Calculated properties

Crystal	Symmetry	System	Theory	Remark	Result
(0001) surface of β-Si$_{3}$N$_{4}$ bearing 6.0 NH$_{2}$ and 6.0 NH per square nanometer	-	band of the antisymmetric Si-N stretch of NH bonded to two Si (one mode per cell) at the reacting site after the step N-H* + SiH2I2 → N-SiH2I* + HI, 1.5 nm² cell	DFT (PBEsol)	such values missed their lab check in r2SCAN+rVV10; the product may have lower forms	harmonic wavenumber 970 cm-1
reaction cyclo[CCCHCHCH]* → CHCHCCCH* on Co/Si-terminated CoSi(100) precovered with 16.2 Si per nm²	-	1.17 nm² cell	harmonic transition-state theory on r2SCAN+rVV10//rev-vdW-DF2	the same calculation in rev-vdW-DF2 missed its lab check on clean surfaces' barriers; the surface itself rearranges; the layer rearranges into a lower form than its reference; an adsorbed state may be short-lived; the barrier may be far too high, as the path may not begin at the reactant's lowest pose; the layer is metastable; the slab's lower magnetic state isn't used	log10 of the backward rate constant in s⁻¹ (300 °C) -2.0
baddeleyite-type HfO$_{2}$	-	Zr$_{\mathrm{Hf}}$–O$_{\mathrm{i}}$ complex, charge 0, on the O site with 3 Hf at 2.04 to 2.14 Å, atom: O with 1 O at 1.49 Å, 1 Zr at 2.19 Å and 2 Hf at 2.27 to 2.43 Å, part of the defect	HSE06 ΔSCF on r2SCAN geometries	such values missed their lab check	core-level O 1s binding-energy shift (relative to the mean over O's sites in the perfect crystal) 2.32 eV
Si2N• center near the Si$_{4}$O$_{5}$N$_{2}$/Si(001) interface	-	3.7 Å into the amorphous Si4O5N2 from interface 2, total charge 0, reaction: N-H + H′2 → N-H′ + HH′	r2SCAN meta-GGA	one path at one site in one model; not checked against measurements	energy of the initial state relative to the neutral passivated site alone and H2 in the gas -0.03 eV; energy of the transition state relative to the neutral passivated site alone and H2 in the gas 3.24 eV; energy of the final state relative to the neutral passivated site alone and H2 in the gas 0.11 eV
bare W(110) slab	-	reaction ZrCp(NMe2)3 → C11H22N3Zr* + H* (by C-H scission; ZrCp(NMe2)3 = (cyclopentadienyl)tris(dimethylamido)zirconium), 1.13 nm² cell	RPBE//r2SCAN+rVV10	r2SCAN+rVV10 missed its lab check on barriers; crowded by its periodic images; the adsorbed molecule has a nearly broken bond	activation barrier (from the adsorbed state) 0.82 eV
bare W(110) against amorphous Si$_{3}$N$_{4}$ having 4.3 NH$_{2}$ and 4.3 NH sites per nm²	-	initial uptake of Mo(CO)6 after the inhibitor CF3COOH (100 Pa; a full layer wherever it stays), precursor at 10 Pa	transition-state theory on optB88-vdW//r2SCAN+rVV10 (no better than guessing on published processes)	r2SCAN+rVV10 missed its lab check on sticking probabilities; first steps on ideal surfaces, not a film's selectivity; one patch of a glass that a learned potential made; the limits are for a further step that takes 1 s or no time; the slab has a lower form; this approach missed its lab check on selectivity; uptake on Si3N4 may be too high; uptake on W(110) is rough	lower limit of log10 of the uptake rate on W(110) over that on Si3N4 (150 °C) -0.7; lower limit of log10 of the uptake rate on W(110) over that on Si3N4 (250 °C) -0.1; lower limit of log10 of the uptake rate on W(110) over that on Si3N4 (350 °C) 0.1; upper limit of log10 of the uptake rate on W(110) over that on Si3N4 (150 °C) 6.6; upper limit of log10 of the uptake rate on W(110) over that on Si3N4 (250 °C) 4.9; upper limit of log10 of the uptake rate on W(110) over that on Si3N4 (350 °C) 3.8
the aqueous cleavage of the Si-Si bond of SiH(OH)-Si on an edge of a ten-atom cage cut from silicon and capped with H, as on a (100) face (a cluster model of silicon) by F⁻	-	3 further explicit waters, etchant at 1 mol/L, associative path	r2SCAN-D4/SMD//B3LYP-D4	this method missed its lab check	Gibbs energy of the reactant complex relative to the separated reactants (25 °C) 10.6 kJ/mol; Gibbs energy of the first transition state relative to the separated reactants (Si-F forms, 25 °C) 45.4 kJ/mol; Gibbs energy of the first intermediate relative to the separated reactants (adduct, 25 °C) 24.6 kJ/mol; Gibbs energy of the second intermediate relative to the separated reactants (with the bond broken and a new group on the center, 25 °C) 29.3 kJ/mol; Gibbs energy of the third transition state relative to the separated reactants (H transfer, 25 °C) 27.8 kJ/mol; Gibbs energy of the product complex relative to the separated reactants (25 °C) -39.0 kJ/mol
solid LaF$_{3}$	P-3c1	etch reaction LaF3(s) + 2 Hhfac(g) → LaF(hfac)2(g) + 2 HF(g)	r2SCAN+rVV10	-	overall reaction energy per atom removed 3.66 eV
O-vacancy defect near the interface of an amorphous ZrO$_{2}$ film on amorphous Al$_{2}$O$_{3}$	-	3.1 Å into the amorphous Al2O3 from interface 2, at a site bonded to 3 Al	HISS	one site in one model; the defect moves or rebonds away from this site; not converged with the cell's size; a lower structure may be missing; the same calculation in HSE06 missed its lab check	transition level above valence band of amorphous ZrO2 (+2/0) 4.93 eV
H-covered AlN(000-1)	-	reaction H* + H* → H2(g) (recombinative desorption) at two neighbouring top atoms (N-H and N-H), H on three top atoms in four, 1.00 nm² cell	RPBE//r2SCAN+rVV10	not checked against measurements; the path was followed in a higher electronic state	reaction energy (to the adsorbed products, before desorption) 4.55 eV; desorption energy of the gaseous product -0.04 eV
Si	Fd$\bar{3}$m	ordered alloy formed by replacing 1 out of every 2 Si atoms with Ge, neutral SiGe cell of symmetry F-43m, in shear on (111) along [11-2], other stresses relaxed	DFT (PBEsol)	-	true shear stress (at 35% shear strain) 5.42 GPa
bilayer of α-In2Se3-type In2S3 (fourfold side down) on α-In2Se3-type In2S3 (fourfold side up) in AcBbA BaAcB stacking	-	sites lettered from the bottom, anions in capitals	r2SCAN+rVV10	not checked against measurements; a layer's own planes slip at some shifts, so it may keep its form only by symmetry	interlayer spacing between the facing atomic planes 3.052 Å; interlayer shear mode of rigid layers 14.6 cm-1; interlayer breathing mode of rigid layers 26.4 cm-1
ZnInGaO$_{4}$	R3m	Ge$_{\mathrm{Ga}}$ defect, ordered model, charge +1, no free-carrier scattering, averaged over directions	HSE06 (partly with r2SCAN force constants) + T-matrix and Boltzmann transport	the same calculation in r2SCAN missed its lab check on dopants that give free carriers; the defect's scattering is probably a little low; the real, disordered material conducts heat much less well	lattice thermal conductivity at 300 K (1e17 defects/cm³) 25.4 W/(m K); lattice thermal conductivity at 300 K (1e18 defects/cm³) 25.4 W/(m K); lattice thermal conductivity at 300 K (1e19 defects/cm³) 25.3 W/(m K); lattice thermal conductivity at 300 K (1e20 defects/cm³) 24.9 W/(m K); lattice thermal conductivity at 300 K (1e21 defects/cm³) 21.8 W/(m K)
ordered Hf$_{0.5}$Zr$_{0.5}$O$_{2}$	Pc	Ti$_{\mathrm{Hf}}$–H$_{\mathrm{i}}$ complex, polar orthorhombic phase, Hf and Zr in alternate (001) planes, charge +1, C1 symmetry, local vibrational mode: the highest of 2, mainly a stretch of O-H	r2SCAN meta-GGA	-	share of the mode's kinetic energy (on the defect's H) 0.94; share of the mode's kinetic energy (on an O 0.97 Å from the defect's H) 0.06
reaction MoOCl4(g) + 2 H2(g) → Mo(s) + 1/2 O2(g) + 4 HCl(g)	-	-	optB88-vdW//rev-vdW-DF2	this method missed its lab check, putting depositions too far uphill	electronic reaction energy 3.54 eV; reaction free energy with each gas at 1 bar (200 °C) 2.46 eV; reaction free energy with each gas at 1 bar (300 °C) 2.23 eV; reaction free energy with each gas at 1 bar (400 °C) 2.01 eV
unimolecular decomposition of HfCl(NH$_{2}$)(g) to Hf(NH$_{2}$)(g) and Cl(g)	-	-	ωB97M-V//ωB97X-D3(BJ)	not checked against measurements; the spin-orbit correction may lower a closed shell slightly too much	bond dissociation energy at 0 K 5.21 eV
thermal ALD of WSi2 on Si-terminated tetragonal WSi2(112) from WBr5, then SiH2Cl2	-	doses: 10 Pa for 2 s then 100 Pa for 10 s, with 5 s purges	a mean-field microkinetic model on optB88-vdW//rev-vdW-DF2 (worse than guessing on published processes)	this model missed its lab check; growth from the precursor alone may be false; some by-products' volatility is assumed; saturation is unsure, as dense layers rebuild the surface; etching; that may be false, as this functional puts deposition too far uphill; the amount may depend on the film's assumed reach	net Si growth per cycle (400 °C) -10 atoms/nm²; net W growth per cycle (400 °C) -5.0 atoms/nm²
Ru(0001) (clean)	-	band of the symmetric N-C stretch of CH3 bonded to N (mixed with the rock of CH3 bonded to N; one mode per cell) at the reacting site before the step NMe2* + H* → HNMe2 (earlier: HNMe2 dissociates at a bond to H), 1.0 nm² cell	DFT (PBEsol)	-	mean length of the stretching bonds 1.457 Å
α-cristobalite SiO$_{2}$(101) slab with single (Q3) silanols at a coverage of 4.9 nm⁻²	-	I atom (bonded to Ti; one of 4 alike) of intact adsorbed TiI4, coverage 0.61 per nm²	HSE06 ΔSCF on r2SCAN+rVV10 geometries	its lab check passed, but had no case like this	core-level I 3d5/2 binding energy (from the vacuum level of the adsorbate-free surface, calibrated to one measured line) 625.16 eV
surface reaction CH$_{3}$NC(CH$_{3}$)NCH(ads) + O(ads) → CH$_{3}$NC(CH$_{3}$)NC(ads) + OH(ads) on Ni(111)	-	-	RPBE//rev-vdW-DF2	not checked against measurements	reaction energy (each species adsorbed separately) -0.35 eV
the gas-phase dissociative electron attachment e⁻ + GeMeF2 → GeF2⁻ + CH3	-	-	ωB97M-V//ωB97X-D3(BJ)	not checked against measurements	thermochemical threshold energy at 0 K 0.24 eV
an isolated pair of neutral Nb and Ta atoms	-	lowest electronic state found, relative to the separate atoms	scalar-relativistic r2SCAN	not checked against measurements; lacks spin-orbit coupling, which matters here	interaction energy (1.1 Å apart) 126.7 eV; interaction energy (1.2 Å apart) 75.72 eV; interaction energy (1.3 Å apart) 44.27 eV; interaction energy (1.4 Å apart) 24.75 eV; interaction energy (1.5 Å apart) 12.76 eV; interaction energy (1.6 Å apart) 5.489 eV
the gas-phase ion-pair formation e⁻ + GaMe2Ph → GaMePh⁺ + CH3⁻ + e⁻	-	-	PBE0-D3(BJ)//ωB97X-D3(BJ)	not checked against measurements	thermochemical threshold energy at 0 K 9.05 eV
AuCd-type MoPt	-	r2SCAN structure, axes b < a < c	LAK	-	mean Fermi velocity 6.05 ×10⁵ m/s
the gas-phase dissociative ionization e⁻ + Rh(CO)(NH3) → Rh(CO) + NH3⁺ + 2 e⁻	-	-	CCSD(T)//ωB97X-D3(BJ)	not checked against measurements	thermochemical threshold energy at 0 K 11.57 eV
free pair of neutral technetium and hafnium atoms	-	lowest electronic state found, relative to the separate atoms	scalar-relativistic r2SCAN	not checked against measurements	interaction energy (0.35 Å apart) 10340.3 eV; interaction energy (0.4 Å apart) 7073.0 eV; interaction energy (0.45 Å apart) 4946.3 eV; interaction energy (0.5 Å apart) 3470.7 eV; interaction energy (0.6 Å apart) 1820.1 eV; interaction energy (0.7 Å apart) 1029.1 eV
dissociation of an isolated RuO$_{3}$F$_{2}$ molecule into RuO$_{2}$F$_{2}$ and O⁻ upon capture of a free electron	-	-	r2SCAN-D4//ωB97X-D3(BJ)	not checked against measurements	thermochemical threshold energy at 0 K 1.27 eV
alpha-AlF$_{3}$(11$\bar{2}$0)	-	ligand transfer F* + HCl → Cl* + HF, which hands Cl to a top Al atom (originally bonded to 5 F), 1.39 nm² cell	r2SCAN+rVV10	-	Cl-Al distance at the transition state (a bond that the reaction forms) 2.42 Å; H-F distance at the transition state (a bond that the reaction forms) 1.35 Å; H-Cl distance at the transition state (a bond that the reaction breaks) 1.44 Å; F-Al distance at the transition state (a bond that the reaction breaks) 1.74 Å; lower bound on the transition state's imaginary frequency 324 cm-1
the gas-phase dissociative electron attachment e⁻ + ZrH3Cl → ZrH3 + Cl⁻	-	-	r2SCAN-D4//ωB97X-D3(BJ)	not checked against measurements	thermochemical threshold energy at 0 K 1.73 eV
gaseous WO2F	-	name: fluorodioxotungsten	ωB97X-D3(BJ)	-	Hirshfeld charge on the W atom 0.88 e; Hirshfeld charge on each O atom -0.33 e; Hirshfeld charge on the F atom -0.21 e; Hirshfeld spin population on the W atom 0.99; Hirshfeld spin population on each O atom 0.00; Hirshfeld spin population on the F atom 0.01
GaAs	-	O$_{\mathrm{As}}$ defect, charge 0, spin 1/2, about C3v symmetry, nucleus: Ga with 4 As at 2.45 to 2.46 Å, 4.05 Å from the atom with the most spin, mean of 3 alike	PBEsol on HSE06 geometries	this charge is never the stable one	net spin on the atom (in its Voronoi cell) 0.022 electrons
interstitial Be atom in amorphous hydrogenated silicon carbonitride, a-SiCN:H, containing 39 at.% H	-	charge 0, mean over cells' lowest sites	r2SCAN meta-GGA	this method missed its lab check; the glass is a bond-switching model	distance from Be to its nearest atom 1.42 Å